Simulation summary

At the LDA level, ScNi₂Cu₄(101) surface (I4/mmm, tetragonal) (11.2 Å thin film) shows a density of states within about 0.2 eV of the Fermi level of 0.638 states/eV per atom.
At the r2SCAN level, TiVMoPt(110) surface (F-43m, cubic) (4.3 Å thin film) shows a density of states within about 0.2 eV of the Fermi level of 1.000 states/eV per atom.
At the TM level, the (11-20) surface of CaLaPd4Ga2 (P-6m2) (10.9 Å film) (remark: doubtful) shows a density of states within about 0.2 eV of the Fermi level of 0.582 states/eV per atom.
According to HSE06, Ra₂SrPtO₆ (Fm-3m, cubic) has a density of states within about 0.2 eV of the Fermi level of 0.957 states/eV per atom.
At the HSE06 level, Hf₂TlC MAX phase(10-10) surface (5.7 Å thin film) shows a density of states within about 0.2 eV of the Fermi level of 0.541 states/eV per atom.
According to r2SCAN+D3(BJ), MgPtSn(10-10) surface (P-62m, hexagonal) (17.2 Å thin film) (remark: doubtful) has a density of states within about 0.2 eV of the Fermi level of 0.320 states/eV per atom.
According to HSE06, ordered Hf₀.₈Zr₀.₂C (I4/m, tetragonal) has a density of states within about 0.2 eV of the Fermi level of 0.095 states/eV per atom.
According to r2SCAN+SOC, SmRh₂Ge₂ (I4/mmm, tetragonal) has a density of states within about 0.2 eV of the Fermi level of 0.832 states/eV per atom, a largest spin moment on one atom of 5.284 μB and a largest orbital moment on one atom, in size of 0.701 μB.
At the r2SCAN+rVV10 level, MgNi₆In₅(100) surface (C2/m, monoclinic) (19.6 Å thin film) shows a density of states within about 0.2 eV of the Fermi level of 0.530 states/eV per atom.
At the HSE06 level, NaPdTl₂F₆ (I4/mmm, tetragonal) shows a density of states within about 0.2 eV of the Fermi level of 0.481 states/eV per atom.
According to r2SCAN, SrAuP (I-4m2) has a density of states within about 0.2 eV of the Fermi level of 0.151 states/eV per atom.
According to rVV10, Ti₂PSe₂ (R-3m, rhombohedral) has a density of states within about 0.2 eV of the Fermi level of 0.446 states/eV per atom, a shear modulus (Hill average) of 31.01 GPa, a Young's modulus (Hill average) of 78.14 GPa, an elastic constant C11 of 146.2 GPa, an elastic constant C12 of 39.03 GPa and an elastic constant C13 of 23.75 GPa.
At the HSE06 level, AuGa (Pnma, orthorhombic) shows a density of states within about 0.2 eV of the Fermi level of 0.187 states/eV per atom.
According to HSEsol, Ti₄Mo₃(10-11) surface (R-3m, rhombohedral) (11.3 Å thin film) has a density of states within about 0.2 eV of the Fermi level of 0.913 states/eV per atom.
According to r2SCAN, RuNi₂Al₃(101) surface (P4/mmm, tetragonal) (8.4 Å thin film) has a density of states within about 0.2 eV of the Fermi level of 0.513 states/eV per atom.
According to r2SCAN+SOC, Pt₃B₂ (R-3c, rhombohedral) has a density of states within about 0.2 eV of the Fermi level of 0.132 states/eV per atom.